{"formula": "Y2NiZnSi2", "sg": "No. 25", "xc": "DFT (PBEsol)", "lowest optical phonon at the zone centre (negative if imaginary) [cm⁻¹]": 110.2}
{"formula": "HfAuCu4", "sg": "No. 216", "case": "ε_biax = -1% in the (001) plane", "xc": "HSE06 hybrid DFT", "lowest optical phonon at the zone centre (negative if imaginary) [cm⁻¹]": 97.29}
{"formula": "ZrPtSSe3", "sg": "No. 156", "case": "ε_biax = +1.5% in the (0001) plane", "xc": "r2SCAN+D3(BJ)", "lowest optical phonon at the zone centre (negative if imaginary) [cm⁻¹]": 27.30}
{"formula": "ordered Hf0.25Zr0.75Cl2", "sg": "No. 160", "xc": "rVV10", "lowest optical phonon at the zone centre (negative if imaginary) [cm⁻¹]": 118.8}